First-principles data

Crystal & Case & Theory & Remark & Change in electron barrier height, ΔΦ_B,n (positive = higher EWF) [eV] \\
\hline
interstitial O in a stack of orthorhombic Hf0.5Zr0.5O2 between TiN(111) electrodes with 5.6 more O per nm² & 1.2 Å from the electrode's outer plane at interface 1, 6.3×10¹³ per cm² & HSE & one site in one model; the defect moves or rebonds away from this site; run without spin; only its sign was checked against measurements & -0.01 \\
Cl_O in the TiN(001)/a-HfO₂/TiN(001) stack with 5.2 excess O per nm² & 2.3 Å from the electrode's outer plane at interface 1, at a site bonded to 1 Hf + 1 Ti, 8.6×10¹³ per cm² & LAK & one site in one model; only its sign was checked against measurements & -0.04 \\